Calculated properties

Ta₇₆Ti₂₄ glass; DFT-r2SCAN (remark: a learned potential made the glass); mass density (ρ): 13.54 g/cc; average CN: 12.7; mean bond length ⟨d⟩: 2.968 Å; E_form: 0.156 eV atom⁻¹
amorphous Hf37Zr33Ta30 oxide; r2SCAN+rVV10 (remark: a learned potential made the glass); mass density (ρ): 7.598 g/cc; elastic modulus (E): 120 GPa; ⟨CN_cation⟩: 6.24; mean bond length ⟨d⟩: 2.075 Å; E_form: -3.47 eV atom⁻¹
amorphous Zr64Hf36 oxide; r2SCAN+rVV10 (remark: a learned potential made the glass); mass density (ρ): 6.924 g/cc; elastic modulus (E): 141 GPa; ⟨CN_cation⟩: 6.53; mean bond length ⟨d⟩: 2.123 Å; E_form: -3.68 eV atom⁻¹
amorphous Ge₅₀S₃₅Sn₁₅; r2SCAN+rVV10 (remark: a learned potential made the glass); mass density (ρ): 4.551 g/cc; elastic modulus (E): 49.9 GPa; average CN: 3.35; mean bond length ⟨d⟩: 2.495 Å; E_form: -0.113 eV atom⁻¹
amorphous SiO₂-MgO-GeO₂ (molar ratio 82:12:6); r2SCAN+rVV10 (remark: a learned potential made the glass); mass density (ρ): 2.403 g/cc; elastic modulus (E): 67.9 GPa; ⟨CN_cation⟩: 4.06; mean bond length ⟨d⟩: 1.686 Å; E_form: -2.88 eV atom⁻¹
amorphous B₂O₃-Al₂O₃ (molar ratio 53:47); r2SCAN+rVV10 (remark: a learned potential made the glass); mass density (ρ): 2.489 g/cc; elastic modulus (E): 87.0 GPa; ⟨CN_cation⟩: 3.77; mean bond length ⟨d⟩: 1.623 Å; E_form: -2.83 eV atom⁻¹
amorphous Hf77La15Zr8 oxynitride with 40% N; r2SCAN+rVV10 (remark: a learned potential made the glass); mass density (ρ): 8.994 g/cc; elastic modulus (E): 135 GPa; ⟨CN_cation⟩: 6.07; mean bond length ⟨d⟩: 2.207 Å; E_form: -2.90 eV atom⁻¹
amorphous Ta₂O₅–TiO₂–Nb₂O₅ (49.6 mol% Ta₂O₅, 42.5 mol% TiO₂, 7.9 mol% Nb₂O₅); r2SCAN+rVV10 (remark: a learned potential made the glass); mass density (ρ): 6.392 g/cc; elastic modulus (E): 93.5 GPa; ⟨CN_cation⟩: 5.67; mean bond length ⟨d⟩: 1.955 Å; E_form: -3.07 eV atom⁻¹
amorphous La51Ti49 oxide; r2SCAN+rVV10 (remark: a learned potential made the glass); mass density (ρ): 5.262 g/cc; elastic modulus (E): 93.5 GPa; ⟨CN_cation⟩: 6.30; mean bond length ⟨d⟩: 2.260 Å; E_form: -3.60 eV atom⁻¹
Co₇₉Fe₁₁Y₁₀ glass; DFT-r2SCAN (remark: a learned potential made the glass); mass density (ρ): 7.960 g/cc; average CN: 12.4; mean bond length ⟨d⟩: 2.617 Å; E_form: 0.0354 eV atom⁻¹
Zr₇₈Al₁₅Fe₇ glass; DFT-r2SCAN (remark: a learned potential made the glass); mass density (ρ): 6.159 g/cc; average CN: 12.3; mean bond length ⟨d⟩: 3.114 Å; E_form: -0.0439 eV atom⁻¹
amorphous SiO₂–SrO (65 mol% SiO₂, 35 mol% SrO); r2SCAN+rVV10 (remark: a learned potential made the glass); mass density (ρ): 3.221 g/cc; elastic modulus (E): 60.5 GPa; ⟨CN_cation⟩: 4.99; mean bond length ⟨d⟩: 2.091 Å; E_form: -3.13 eV atom⁻¹
amorphous TiO₂–Nb₂O₅ (72.6 mol% TiO₂, 27.4 mol% Nb₂O₅); r2SCAN+rVV10 (remark: a learned potential made the glass); mass density (ρ): 4.163 g/cc; elastic modulus (E): 87.8 GPa; ⟨CN_cation⟩: 5.57; mean bond length ⟨d⟩: 1.941 Å; E_form: -3.07 eV atom⁻¹
amorphous Se₉₅In₅; r2SCAN+rVV10 (remark: a learned potential made the glass); mass density (ρ): 4.350 g/cc; elastic modulus (E): 12.7 GPa; average CN: 2.17; mean bond length ⟨d⟩: 2.417 Å; E_form: 0.0223 eV atom⁻¹
amorphous Hf₀.₅₃Mg₀.₄₇O₁.₂₁N₀.₂₁; r2SCAN+rVV10 (remark: a learned potential made the glass); mass density (ρ): 7.114 g/cc; elastic modulus (E): 132 GPa; ⟨CN_cation⟩: 5.39; mean bond length ⟨d⟩: 2.074 Å; E_form: -3.07 eV atom⁻¹
amorphous Ge22Te52Se26; r2SCAN+rVV10 (remark: a learned potential made the glass); mass density (ρ): 5.014 g/cc; elastic modulus (E): 17.9 GPa; average CN: 2.51; mean bond length ⟨d⟩: 2.581 Å; E_form: -0.0242 eV atom⁻¹
amorphous Co₅₇B₃₂P₁₁; DFT-r2SCAN (remark: a learned potential made the glass); mass density (ρ): 7.416 g/cc; average CN: 11.1; mean bond length ⟨d⟩: 2.307 Å; E_form: -0.104 eV atom⁻¹
amorphous Ga₂O₃–SnO₂–ZnO (40.8 mol% Ga₂O₃, 47.9 mol% SnO₂, 11.3 mol% ZnO); r2SCAN+rVV10 (remark: a learned potential made the glass); mass density (ρ): 5.794 g/cc; elastic modulus (E): 118 GPa; ⟨CN_cation⟩: 5.00; mean bond length ⟨d⟩: 1.965 Å; E_form: -1.86 eV atom⁻¹
amorphous SiO₂–Al₂O₃–Y₂O₃ (62.1 mol% SiO₂, 25.5 mol% Al₂O₃, 12.4 mol% Y₂O₃); r2SCAN+rVV10 (remark: a learned potential made the glass); mass density (ρ): 3.152 g/cc; elastic modulus (E): 97.9 GPa; ⟨CN_cation⟩: 4.58; mean bond length ⟨d⟩: 1.859 Å; E_form: -3.22 eV atom⁻¹
amorphous Si₀.₈La₀.₂O₀.₇₆N₀.₇₆; r2SCAN+rVV10 (remark: a learned potential made the glass); mass density (ρ): 3.620 g/cc; elastic modulus (E): 121 GPa; ⟨CN_cation⟩: 4.56; mean bond length ⟨d⟩: 1.950 Å; E_form: -2.13 eV atom⁻¹
Ta₃₈Ti₃₇Ni₂₅ glass; DFT-r2SCAN (remark: a learned potential made the glass); mass density (ρ): 10.56 g/cc; average CN: 12.5; mean bond length ⟨d⟩: 2.839 Å; E_form: -0.0447 eV atom⁻¹
amorphous Y₂O₃-HfO₂ (molar ratio 81.8:18.2); r2SCAN+rVV10 (remark: a learned potential made the glass); mass density (ρ): 5.531 g/cc; elastic modulus (E): 118 GPa; ⟨CN_cation⟩: 6.07; mean bond length ⟨d⟩: 2.261 Å; E_form: -3.82 eV atom⁻¹
amorphous Al₂O₃–TiO₂ (36.1 mol% Al₂O₃, 63.9 mol% TiO₂); r2SCAN+rVV10 (remark: a learned potential made the glass); mass density (ρ): 3.532 g/cc; elastic modulus (E): 137 GPa; ⟨CN_cation⟩: 5.09; mean bond length ⟨d⟩: 1.879 Å; E_form: -3.25 eV atom⁻¹
amorphous ZnO-In₂O₃-SnO₂ (25 mol% In₂O₃ and 12.5 mol% SnO₂, balance ZnO); r2SCAN+rVV10 (remark: a learned potential made the glass); mass density (ρ): 6.284 g/cc; elastic modulus (E): 98.7 GPa; ⟨CN_cation⟩: 4.92; mean bond length ⟨d⟩: 2.073 Å; E_form: -1.67 eV atom⁻¹